{"formula": "amorphous form of InGaZnO4", "case": "O atom (neighbours Ga at 1.82 Å (which has 4 O), Zn at 1.92 Å (4 O), Zn at 2.01 Å (4 O); 3.04 Å from the defect) at an O vacancy holding two H (charge 0; as two H on metals; the missing O was bonded to 1 Ga and 3 Zn; nearest metals Zn at 1.7 Å, Zn at 1.9 Å, Zn at 2.5 Å, Ga at 3.1 Å and In at 3.4 Å)", "xc": "LAK on r2SCAN geometries", "remark": "such values missed their lab check; a learned potential made the glass", "quadrupole coupling C_Q of ¹⁷O [MHz]": 4.65, "field-gradient asymmetry η": 0.82}